We ran DD-RSH-CAM on N_{Se} in wurtzite CdSe (P63mc) and found that its distance from the N atom to its nearest neighbour, Cd (charge -1) is 2.17 Å and its displacement of the N atom from the lattice site (charge -1) is 0.01 Å.